First-principles data

formula & space group & system & functional & remark & surface energy σ [J/m^2] \\
\hline
K$_{2}$ZnV$_{2}$O$_{7}$(101) surface & P$\bar{4}$2$_{1}$m, No. 113 & - & r2SCAN+rVV10 & - & 0.5 \\
Zn$_{4}$In$_{2}$As$_{3}$I$_{5}$(001) surface & Cmm2, No. 35 & - & r2SCAN+rVV10 & - & 0.1 \\
ZnTe$_{2}$(201) surface & Pa$\bar{3}$, No. 205 & - & r2SCAN+rVV10 & - & 0.4 \\
rock-salt SnSe & Fm-3m & (210) surface & DFT (r2SCAN) & - & 0.1 \\
Cu$_{2}$ZnGaSi$_{2}$P$_{3}$S$_{3}$(11$\bar{2}$1) surface & P3$_{1}$, No. 144 & - & DFT (r2SCAN) & may be polar & 0.9 \\
Hf2TaPt6 & Cmcm & (001) surface & DFT (r2SCAN) & - & 1.7 \\
Cs3ReO5 & P212121 & (011) surface & DFT (r2SCAN) & - & 0.2 \\
AgAuIn2S4 & I-42m & (103) surface & r2SCAN+rVV10 & perhaps lowered by a distortion & 0.4 \\